DFT results

| Compound | Space group | System | Method | Calculated HOMO-LUMO gap [eV] |
|---|---|---|---|---|
| CuInTe2 | I-42d | - | PBEsol+D3 | 0.000 |
| Mo2Se3Te | P3m1 | In substituting for Mo (next to 3 Se and 3 Te), 1 in 8 | DFT (LDA) | 0.000 |
| In4NP3 | Pmm2 | substitutional silicon on the nitrogen site (Si_N), 1 in 4 | DFT-PBEsol | 0.000 |
| ordered Sn0.25Si0.25Ge0.5 | P-4m2 | substitutional lead on the silicon site (Pb_Si) (site 1 of 2), 1 in 8 | DFT-r2SCAN | 0.032 |